{"formula": "C11b MoSi2 bicrystal with Si-for-Mo substitution at its (112)[1-10] symmetric tilt boundary", "case": "1.22 solute atoms per nm²", "xc": "RPBE", "remark": "not checked against measurements", "lowest segregation energy relative to the same kind of site in bulk MoSi2 (negative if bound) [eV]": -2.21}